Calculated properties

YLa3O6 [#206], wavelength: 193, thickness: 2000, diameter: 80, bias: 5, gap: HSE06, bands: semilocal
functional: HSE06, with r2SCAN's spin-orbit correction
calculated photodiode Eg: 4.54 eV

SrYAgS3 [C2/m]
functional: HSE06, with r2SCAN's spin-orbit correction
calculated photodiode Eg: 1.73 eV